{"compound": "Fe₂Ru₃Al", "space_group": "Cmmm, #65", "method": "r2SCAN", "maximum local moment m_max [Bohr magnetons]": 3.10, "net magnetization [T]": 0.00, "absolute DOS spin polarization at EF [%]": 0.00, "ferromagnetic stabilization energy relative to the lowest competing magnetic order [meV per magnetic atom]": -43}